Formula  Case  Theory  Remark  Average bond length for the stretching mode [Å]
hydroxylated α-cristobalite SiO₂(101) (single silanols, 4.9 OH/nm²)  band of the O-H stretch of hydrogen-bonded OH bonded to Si (mixed with the O-H stretch of weakly hydrogen-bonded OH bonded to Hf and Si; the higher in wavenumber of 2 such; one mode per cell) at the reacting site after the step O-HfCl3* + glycol → O-HfCl2(OCH2CH2OH)* + HCl (earlier: HfCl4 binds at O-H and loses Cl as HCl), cell area 1.6 nm²  rev-vdW-DF2  the product may have lower forms  0.980
clean Si(100)-p(2×2) with buckled dimers  band of the Si-N stretch of N bonded to two C, Hf and Si (one mode per cell) at the reacting site after the step HfCp(NMe2)3 → Hf(C5H5)(NMe2)2* + NMe2*, cell area 1.2 nm²  rev-vdW-DF2  the product may have lower forms  1.888